Task: estimate the HSE06 result for Ge on Al's site next to a vacancy of Al in α-Al2O3 [R-3c] (charge +1, spin 3/2, about C3 symmetry, nucleus: Ge with 6 O at 1.86 to 1.94 Å, part of the defect, 3.82 Å from the atom with the most spin) (remark: a state with opposed spins is lower; the ground state is unsure; the isotropic part lacks core polarization).
Answer: isotropic ⁷³Ge hyperfine coupling a 0.34 MHz and axial ⁷³Ge hyperfine coupling b (A∥ = a + 2b) -0.03 MHz

Q: What does PW6B95-D3(BJ)//ωB97X-D3(BJ) give for MoOCl4 + CO → MoCl4 + CO2 (O transfer, gas phase) (remark: the same calculation in ωB97M-V missed its lab check on transition metals' reaction enthalpies)?
A: The reaction enthalpy at 298 K is -113.1 kJ/mol.

Q: What does HSE06 on r2SCAN+rVV10 geometries give for rutile TiO2 with 2 Al for Ti and 1 O vacancy in 16 formula units (lowest arrangement found, (001) film at +2% biaxial strain, space group Cm) (remark: not checked against measurements; the rutile cell can't hold a distortion that may lower it)?
A: The calculated band gap is 3.54 eV.

Task: estimate the ωB97X-D3(BJ) result for the gas-phase ligand exchange Mo(CH2CHCH2)Cp(CO)2 + Zn(C2H5)2 → Mo(C2H5)Cp(CO)2 + Zn(CH2CHCH2)(C2H5).
Answer: Mo-C distance (new bond in the first product) 2.18 Å, Mo-C Mayer bond order (new bond in the first product) 0.90, Hirshfeld charge on the Mo in the first product 0.36 e, Zn-C distance (new bond in the second product) 1.96 Å, Zn-C Mayer bond order (new bond in the second product) 1.02 and Hirshfeld charge on the Zn in the second product 0.49 e

Task: estimate the transition-state theory on HSE06-D3(BJ)//r2SCAN+rVV10 result for the reaction Hf(NMe2)4 → HfC8H24N4(H)* (in which the surface's O-H bond parts, with what it took from the surface in brackets; Hf(NMe2)4 = tetrakis(dimethylamido)hafnium) on a-HfO2 with a surface OH coverage of 6.7 per nm² (1.19 nm² cell, gas at 10 Pa) (remark: r2SCAN+rVV10 missed its lab check on sticking probabilities; from a constrained structure, not a true saddle; includes a rearrangement of the surface; one patch of a glass that a learned potential made; the product can fall back, so it assumes a further step that takes 1 s; with estimated vibrations).
Answer: log10 of the net rate per site in s⁻¹, ignoring competing reactions (150 °C) 4.1, log10 of the net rate per site in s⁻¹, ignoring competing reactions (250 °C) 4.1, log10 of the net rate per site in s⁻¹, ignoring competing reactions (350 °C) 2.4 and log10 of the net rate per site in s⁻¹, ignoring competing reactions (450 °C) -0.8

Q: What does rev-vdW-DF2 give for the reaction Al(C2H5)2(EtCp)* → Al(C2H5)2* + (EtCp)* on Al/Co-terminated CoAl(110)?
A: The Al-C distance in the transition state (breaking bond) is 3.11 Å, the magnitude of the transition state's imaginary frequency (rigid slab) is 69 cm-1, the net Bader charge on the adsorbate in the transition state is -0.43 e and the zero-point correction to the forward barrier is -0.07 eV.

Q: What does optB88-vdW//rev-vdW-DF2 give for the reaction cod* → cyclo[CH2CH2CHCHCH2CHCHCH]* + H* on Cu(111) (cod: 1,5-cyclooctadiene) (remark: the same calculation in rev-vdW-DF2 missed its lab check)?
A: The activation barrier from the adsorbed reactant is 1.15 eV and the energy of the transition state relative to the gas-phase reactant is 0.30 eV.

Task: estimate the RPBE//r2SCAN+rVV10 result for the reaction PH3(g) → PH2* + H* (dissociative adsorption; PH2 goes to the Si atom and H to the C atom) at an atom of a step's edge and a top atom bonded to it (bare Si and bare C) on 4H-polytype SiC, (000-1) surface with bilayer steps, remaining dangling bonds terminated by H (2.62 nm² cell) (remark: r2SCAN+rVV10 missed its lab check on barriers).
Answer: activation barrier (from the adsorbed state) 0.55 eV, transition-state energy (relative to the separated reactants) 0.41 eV and reverse barrier 2.57 eV